First-principles data

Formula, Space group, Functional, Remark, Electron effective mass [m₀]
GaInCr2O8, P-3m1, r2SCAN meta-GGA, doubtful, 1.62